Crystal, Symmetry, Case, Theory, Remark, Result
Sr3PdP4, Immm, "(010) surface, 13.6 Å film", r2SCAN+SOC, -, average DOS within approximately ±0.2 eV of the Fermi level 0.362 states/eV per atom
In6PAs2Sb3, P3m1, "Te substituting for As (site 2 of 2), 1 in 6", DFT (r2SCAN), doubtful, substitutional energy 0.19 eV
SnSi4C3Ge2, "Imm2, no. 44", "two-dimensional crystal, 1L nanosheet", r2SCAN+rVV10, -, E_f 0.26 eV atom⁻¹
Hg2Zn4STe5, "Cm, no. 8", "neutral Hg_Zn (site 4 of 4), 36-atom host supercell", r2SCAN+D3(BJ), -, theoretical largest energy gap near the Fermi level 0.568 eV; theoretical HOMO-LUMO gap 0.568 eV